Calculated properties

CaNi2In2 [I4/mmm] / HSE06 / N(E) within ~0.4 eV of EF: 0.446 states/eV per atom
Ni2AuGa [P4/mmm] / optB88-vdW / N(E) within ~0.4 eV of EF: 0.664 states/eV per atom
orthorhombic FePtPdNi [Amm2, #38], neutral missing Ni atom (site 1 of 2), 32 atoms/cell / PBEsol / N(E) within ~0.4 eV of EF: 0.920 states/eV per atom / spin polarization P close to the Fermi level: -48.55 % / total magnetization of the cell: 35.68 μB / highest spin moment of any atom: 3.191 μB
ZrNi4Ag [F-43m], Au substituting for Ag, 1 in 4 / HSE06 / N(E) within ~0.4 eV of EF: 0.417 states/eV per atom
trigonal TaWS₂Te₂ [P3m1, #156], As atom occupying a Te lattice site (site 2 of 4), 1 of 12 replaced / rVV10 (remark: doubtful: the average over energy may be far from the value at the Fermi level itself, and can even change the other way) / N(E) within ~0.4 eV of EF: 0.539 states/eV per atom
tetragonal Ca₂Pt₃InAl₄ [P4̄m2, #115] / PBEsol / N(E) within ~0.4 eV of EF: 0.461 states/eV per atom
monoclinic VSn₂TaSe₈ [P2/m, #10] / rev-vdW-DF2 / N(E) within ~0.4 eV of EF: 0.545 states/eV per atom / spin polarization P close to the Fermi level: 15.86 % / highest spin moment of any atom: 0.500 μB
tetragonal Fe₄Pd₅ [I4/mmm, #139] / r²SCAN+rVV10 / N(E) within ~0.4 eV of EF: 0.819 states/eV per atom / spin polarization P close to the Fermi level: -66.08 % / highest spin moment of any atom: 3.292 μB
orthorhombic WMoGe₂Si₂ [Amm2, #38], Zr atom occupying a W lattice site, 1 of 6 replaced / r²SCAN / N(E) within ~0.4 eV of EF: 0.225 states/eV per atom
Ni2CuAl3 [P21/m], neutral O interstitial, 24-atom cell / AM05 / N(E) within ~0.4 eV of EF: 0.295 states/eV per atom
trigonal BaLa₂Se₃ [P3̄m1, #164] / AM05 / N(E) within ~0.4 eV of EF: 0.457 states/eV per atom
rhombohedral EuCa₆ [R3̄, #148] / HSE06 / N(E) within ~0.4 eV of EF: 1.013 states/eV per atom / spin polarization P close to the Fermi level: 10.68 % / highest spin moment of any atom: 7.319 μB
cubic SrPtIn [P2₁3, #198] / r²SCAN / N(E) within ~0.4 eV of EF: 0.467 states/eV per atom
cubic CsTe₂O₆ [Fd3̄m, #227], neutral missing Cs atom, 36 atoms/cell / PBEsol+D3(BJ) / N(E) within ~0.4 eV of EF: 0.079 states/eV per atom
Mg2Pt6B [P4/mmm], neutral Mg vacancy, 36-atom cell / HSE06 / N(E) within ~0.4 eV of EF: 0.463 states/eV per atom
hexagonal BaIr₂In₉ [P6/mmm, #191], Ru atom occupying an Ir lattice site, 1 of 4 replaced / r²SCAN / N(E) within ~0.4 eV of EF: 0.213 states/eV per atom